r²SCAN+rVV10 gives one In atom adsorbed on 6% biaxially tensile-strained free-standing pristine monolayer 1H-WSe2 (where the atom settles on the sheet) (remark: the spin state depends on the k-mesh) a Hirshfeld magnetic moment of In of 0.00 μB and a total magnetization of 1 μB.